Computed values

monoclinic Mo3TaCN (Cm) was studied in DFT-PBEsol, where its N(E) within ~0.2 eV of EF equals 0.549 states/eV per atom, its arithmetic mean of the Voigt and Reuss shear moduli equals 105.3 GPa, its VRH-averaged elastic modulus E equals 282.1 GPa, its orientationally averaged unscreened plasma frequency equals 4.903 eV, its bulk resistivity × MFP, directional mean equals 9.792 10⁻¹⁶ Ω m² and its polycrystalline Poisson's ratio ν (Hill average) equals 0.340. Within DFT (LDA), cubic In2Cu6N (Fm-3m) (at the lattice parameters of Ni6In2N) is found to have a N(E) within ~0.2 eV of EF of 0.463 states/eV per atom. YTaSbO (P4/nmm) was studied in PBEsol+SOC, where its N(E) within ~0.2 eV of EF equals 0.525 states/eV per atom. Within DFT-r2SCAN, monoclinic SnHgPbMgTe4 (P2/m) is found to have a N(E) within ~0.2 eV of EF of 0.189 states/eV per atom. Within rMS-RPBEl, cubic AlNiMnW (F-43m) ([001], [110] shear strain component = +1.5%) is found to have a N(E) within ~0.2 eV of EF of 1.048 states/eV per atom, an average Fermi velocity of 2.726 10⁵ m/s, an E(ε) − E(0) of 1.169 meV atom⁻¹ and a shear stress τ of 1.938 GPa. Within AM05, Hf2VMo2 (R-3m) is found to have a N(E) within ~0.2 eV of EF of 1.112 states/eV per atom. WP2 (Immm) was studied in vdW-DF, where its N(E) within ~0.2 eV of EF equals 0.519 states/eV per atom. Within DFT-PBEsol, Zr3MnO (Pm-3m) (-2% uniaxial strain along [110]) is found to have a N(E) within ~0.2 eV of EF of 0.854 states/eV per atom, a spin polarization around the Fermi energy of -16.97 %, a largest local magnetic moment (spin contribution) of 3.365 μB, an E(ε) − E(0) of 3.315 meV atom⁻¹ and a uniaxial stress (+ tensile, − compressive) of -3.021 GPa. Within DFT-HSE06, cubic Fe5Hf (F-43m) (external pressure of 5 GPa) is found to have a N(E) within ~0.2 eV of EF of 0.176 states/eV per atom, a spin polarization around the Fermi energy of 47.65 % and a largest local magnetic moment (spin contribution) of 3.156 μB. tetragonal RhNb (P4/mmm) ([100], [001] shear strain component = +2.4%) was studied in HISS, where its N(E) within ~0.2 eV of EF equals 0.662 states/eV per atom, its average Fermi velocity equals 7.367 10⁵ m/s, its E(ε) − E(0) equals 3.294 meV atom⁻¹ and its shear stress τ equals 2.803 GPa. Mg2Co3Ga (R-3m) (+2% biaxial strain in the (0001) plane) was studied in r2SCAN+rVV10, where its N(E) within ~0.2 eV of EF equals 0.354 states/eV per atom, its spin polarization around the Fermi energy equals -20.70 %, its largest local magnetic moment (spin contribution) equals 1.628 μB, its E(ε) − E(0) equals 9.489 meV atom⁻¹ and its mean in-plane stress (negative in compression) equals 5.207 GPa. Sr2AgAl (Amm2) was studied in r2SCAN+D3(BJ), where its N(E) within ~0.2 eV of EF equals 0.792 states/eV per atom and its average Fermi velocity equals 4.140 10⁵ m/s. Within optPBE-vdW, cubic ZnIrHfMg (F-43m) (at the lattice parameters of MgTiIrZn) is found to have a N(E) within ~0.2 eV of EF of 0.534 states/eV per atom and an average Fermi velocity of 4.949 10⁵ m/s. Within AM05+SOC, cubic AlMoMnW (F-43m) is found to have a N(E) within ~0.2 eV of EF of 0.821 states/eV per atom, a largest local magnetic moment (spin contribution) of 1.785 μB and a maximum absolute local orbital moment of 0.061 μB. A15 Nb3Si (Pm-3n) (ε_[110] = +0.5%, uniaxial) was studied in DFT (LDA), where its N(E) within ~0.2 eV of EF equals 1.292 states/eV per atom, its E(ε) − E(0) equals 0.292 meV atom⁻¹ and its uniaxial stress (+ tensile, − compressive) equals 1.035 GPa. Within MS-B86bl, orthorhombic Pt4VMnMo2 (Cmmm) (remark: doubtful) is found to have a N(E) within ~0.2 eV of EF of 0.680 states/eV per atom, a spin polarization around the Fermi energy of -1.06 % and a largest local magnetic moment (spin contribution) of 3.430 μB. tetragonal RuLa2Ca2 (P4/mmm) was studied in mBEEF, where its N(E) within ~0.2 eV of EF equals 0.899 states/eV per atom. Within DFT-PBEsol, rhombohedral Ni3RhLu2 (R-3m) is found to have a N(E) within ~0.2 eV of EF of 0.926 states/eV per atom, an arithmetic mean of the Voigt and Reuss shear moduli of 59.54 GPa, a VRH-averaged elastic modulus E of 158.5 GPa, an elastic constant C11 of 241.3 GPa, an elastic constant C12 of 122.4 GPa and an elastic constant C13 of 108.1 GPa. Within DFT (LDA), monoclinic WNb5 (C2/m) is found to have a N(E) within ~0.2 eV of EF of 1.159 states/eV per atom. Within LAK, orthorhombic Pd3Pt3Ge2Si (Amm2) is found to have a N(E) within ~0.2 eV of EF of 0.238 states/eV per atom. tetragonal BiIn4Sb2Se (I-42m) was studied in DFT-HSE06, where its N(E) within ~0.2 eV of EF equals 0.231 states/eV per atom. Within DFT-r2SCAN, hexagonal PdNbGe (P6_3mc) is found to have a N(E) within ~0.2 eV of EF of 0.625 states/eV per atom, an orientationally averaged unscreened plasma frequency of 2.763 eV, an in-plane Drude plasma frequency of 2.345 eV, an ωp ∥ c of 3.451 eV, a bulk resistivity × MFP, directional mean of 19.12 10⁻¹⁶ Ω m² and an ab-plane ρ × λ of 25.62 10⁻¹⁶ Ω m². Within WC, orthorhombic PtMo (Amm2) is found to have a N(E) within ~0.2 eV of EF of 0.710 states/eV per atom. Within WC, trigonal In2Al2YLa (P-3m1) is found to have a N(E) within ~0.2 eV of EF of 0.509 states/eV per atom.